Simulation summary

With HSE06, we obtain for cadmium hafnate (Cmcm, No. 63) (same cell size and shape as CaHfO3) a calculated bandgap of 4.0 eV.
Calculations on Rb2CsAs (Fm-3m, No. 225) with PBEsol yield a single-crystal elastic constant C44 of 10.83 GPa, a Poisson's ratio (Hill) of 0.283, a polycrystalline longitudinal elastic wave velocity v_l of 2.384 km/s, an isotropic aggregate V_S of 1.312 km/s and a Debye characteristic temperature from elastic data of 129.7 K.
With r2SCAN, we obtain for TiSc2Te4 (Cmmm, No. 65) (same cell size and shape as Sc2HfTe4) (remark: without LO-TO splitting) a highest Γ-point phonon frequency of 229 cm^-1.
Calculations on AlGa2InSb3As (Amm2, No. 38) with PBEsol yield a K_0 of 52 GPa.
With sX-LDA, we obtain for PtSSe (R-3m) (remark: doubtful: the gap is so narrow that the bands may be crossed or inverted) a calculated smallest direct gap of 0.931 eV.
Calculations on CaFeRuGe2 (I-4m2) with PBEsol yield a cell volume per atom of 17 A^3/atom.
With PBEsol, we obtain for Li2LaAlO4 (I-42m) a calculated bandgap of 4.7 eV.
Calculations on rhombohedral tricalcium silicate ((10-10) biaxial strain, ε = -1.2%) with r2SCAN yield a strain energy of 2.421 meV/atom and a half-trace of the in-plane stress tensor (compression negative) of -2.417 GPa.
With HSE06, we obtain for Sr2AgO2Cl (R-3m) a calculated smallest direct gap of 4.446 eV.
Calculations on LaSrPSe (R3m, No. 160) ((0001) biaxial strain, ε = +0.8%) with LDA yield a calculated bandgap of 0.9 eV.
Calculations on Ga2AgZr (P4/mmm, No. 123) (pressure: 1.5 GPa) with r2SCAN yield a frequency of the lowest Γ-point optical mode (negative values denote imaginary frequencies) of 93.21 cm^-1.
Calculations on SiGe (P-6m2) with HSE06 yield a cell volume per atom of 21 A^3/atom.
Calculations on ScGa2Al3 (P-4m2) with SevenNet-0 (machine-learned potential) (remark: doubtful: the cell is unstable against strain in DFT) yield a single-crystal elastic constant C11 of 89.48 GPa, a single-crystal elastic constant C12 of 62.03 GPa, a single-crystal elastic constant C13 of 48.00 GPa, a single-crystal elastic constant C33 of 106.3 GPa and a single-crystal elastic constant C44 of -17.19 GPa.
Calculations on titanium orthosilicate (I41/a, No. 88) (same cell size and shape as ZrSiO4) with r2SCAN yield a calculated bandgap of 2.6 eV.
With PBEsol, we obtain for Mo2YLaB2N2 (P4mm, No. 99) a cell volume per atom of 14 A^3/atom.
Calculations on Pb5Se4Te (C2/m, No. 12) (+1.5% strain along the [001] axis, no transverse cell relaxation) with r2SCAN yield a strain energy of 1.498 meV/atom and a uniaxial stress (tension positive) of 1.042 GPa.